{"compound": "Rh4FeCuLi2O9", "space_group": "P-6m2", "method": "r²SCAN+U", "remark": "the magnetic order is undecided", "net spin moment [μ_B/atom]": 0.0}
{"compound": "CrTiB2", "space_group": "Pmc21", "method": "DFT (r2SCAN)", "E_form [eV atom⁻¹]": -0.7}